Calculations on the surface reaction AlBrI2* → AlI2* + Br* on aluminum-terminated D023-ZrAl3(110) with harmonic transition-state theory on rev-vdW-DF2 (remark: this method missed its lab check on barriers) yield a log10 of the forward rate constant in s⁻¹ (200 °C) of 12.2, a log10 of the forward rate constant in s⁻¹ (300 °C) of 12.3, a log10 of the forward rate constant in s⁻¹ (400 °C) of 12.3, a log10 of the backward rate constant in s⁻¹ (300 °C, per site at unit coverages) of 10.9 and a log10 of the reaction probability per collision from the gas (300 °C) of 0.0.
Calculations on the Pt_In defect in w-indium nitride with DFT-r2SCAN (remark: the spin is unsure; a lower state may be missing) yield a unpaired electrons (charge +3) of 0.0, a unpaired electrons (charge +2) of 1 and a local moment on the Pt atom (charge +2, in its PAW sphere) of 0.40 μB.